Simulation summary

baddeleyite (ZrO₂), N_O–Hᵢ pair, charge -1, spin 1/2, on the O site with 3 Zr at a mean 2.09 Å, about C1 symmetry, nucleus: Zr with 7 O at 2.05 to 2.30 Å, 5.77 Å from the atom with the most spin; DD-PBE0 on HSE06 geometries (remark: not checked against measurements; this charge is never the stable one); ⁹¹Zr quadrupole coupling constant C_Q: -24.9 MHz
ordered Hf₀.₅Zr₀.₅O₂ (Pc), Vac_O–Vac_Zr pair, polar orthorhombic phase, Hf and Zr in alternate (001) planes, charge -1, spin 1/2, on the O site with 1 Hf and 2 Zr at a mean 2.11 Å, about C1 symmetry, nucleus: Zr with 8 O at 2.04 to 2.73 Å, 2.73 Å from the atom with the most spin; r2SCAN on HSE06 geometries (remark: this charge is never the stable one); ⁹¹Zr quadrupole coupling constant C_Q: -22.8 MHz; Voronoi spin population of the atom: -0.008 electrons